At the HSE06 level, a Ga atom (bonded to 3 N at 1.93 to 1.95 Å; 1.9 Å from the defect's centre; 5.9 Å into the GaN from the interface at the Ga face (0001) of GaN) at an N vacancy (charge +1; 5.9 Å into the GaN from the interface at the N face (000-1) of GaN) in a stack of SiO2 on the polar faces of GaN (remark: one small model of the interface) shows an intrinsic-atomic-orbital (IAO) charge of Ga (ground state) of 0.68 e.